According to MACE-MPA-0 (machine-learned potential), Sc₃GaB₅Al₃N₁₂ [No. 157] has a maximum zone-centre vibrational frequency of the computational cell of 993.7 cm⁻¹.
At the PET-OMAD-S (machine-learned potential) level, Al₃Ga₂P₅ (aluminum gallium phosphide) [No. 119] shows a maximum zone-centre vibrational frequency of the computational cell of 468.8 cm⁻¹.
At the rigid-ion Morse (force field) level, cubic BaTiO3 [Pm-3m] shows a maximum zone-centre vibrational frequency of the computational cell of 771.9 cm⁻¹.
At the PBEsol level, an atomically thin sheet of PtSe₂ (platinum selenide) shows a maximum zone-centre vibrational frequency of the computational cell of 230.1 cm⁻¹.
According to MACE-MPA-0 (machine-learned potential), GaN (gallium nitride) [No. 166] has a maximum zone-centre vibrational frequency of the computational cell of 474.5 cm⁻¹.
According to PET-OMAD-S (machine-learned potential), AlB₃N₄ [No. 215] has a maximum zone-centre vibrational frequency of the computational cell of 1035 cm⁻¹ and an energy relative to the composition-weighted average of BN and AlN in their F-43m forms of 299.6 meV atom⁻¹.
At the PBE+D3(BJ) level, Sb₄SeS₃Te₂ [No. 6] shows a maximum zone-centre vibrational frequency of the computational cell of 249.6 cm⁻¹ and an energy relative to the composition-weighted average of Sb₂Se₂Te and Sb₂S₂Te in their R-3m forms of -0.540 meV atom⁻¹.
According to revPBE, Pb₂AlTaO₆ (lead aluminum tantalum oxide) [No. 225] has a maximum zone-centre vibrational frequency of the computational cell of 780.0 cm⁻¹, a Poisson's ratio (Voigt–Reuss–Hill average) of 0.280, a polycrystalline P-wave velocity of 5.397 km s⁻¹, a polycrystalline shear wave velocity of 2.983 km s⁻¹ and a Θ_D (elastic) of 425.1 K.
According to PBEsol, CsRbO2 [Imm2] has a maximum zone-centre vibrational frequency of the computational cell of 835.6 cm⁻¹ and an energy relative to the composition-weighted average of CsO and RbO in their Immm forms of 5.935 meV atom⁻¹.
According to MACE-MPA-0 (machine-learned potential), Sr4Sc2TaNbO12 [I4/mmm] has a maximum zone-centre vibrational frequency of the computational cell of 834.6 cm⁻¹.
At the PET-OMat-S+D3(BJ) (machine-learned potential) level, Na₂LiCu₃Cl₆ (sodium lithium copper chloride) [No. 157] shows a maximum zone-centre vibrational frequency of the computational cell of 417.7 cm⁻¹ and an energy relative to the composition-weighted average of LiCuCl₂ and NaCuCl₂ in their P3m1 forms of -5.004 meV atom⁻¹.
According to PBE, MgZn3S4 [P-43m] has a maximum zone-centre vibrational frequency of the computational cell of 349.2 cm⁻¹ and an energy relative to the composition-weighted average of ZnS and MgS in their F-43m forms of 8.346 meV atom⁻¹.
At the MACE-MPA-0 (machine-learned potential) level, ScAlN₂ (scandium aluminum nitride) [No. 115] shows a maximum zone-centre vibrational frequency of the computational cell of 629.8 cm⁻¹ and an energy relative to the composition-weighted average of AlN and ScN in their F-43m forms of 115.9 meV atom⁻¹.
According to PBE+D3(BJ), BeBrCl [No. 46] has a maximum zone-centre vibrational frequency of the computational cell of 648.6 cm⁻¹ and an energy relative to the composition-weighted average of BeCl₂ and BeBr₂ in their Ibam forms of 2.439 meV atom⁻¹.
At the PBEsol level, Tl₃Ag intermetallic [No. 225] shows a maximum zone-centre vibrational frequency of the computational cell of 74.56 cm⁻¹.
At the PBEsol level, AlGaO₃ (aluminum gallium oxide) [No. 6] shows a maximum zone-centre vibrational frequency of the computational cell of 845.4 cm⁻¹ and an energy relative to the composition-weighted average of Al₂O₃ and Ga₂O₃ in their R3m forms of 8.416 meV atom⁻¹.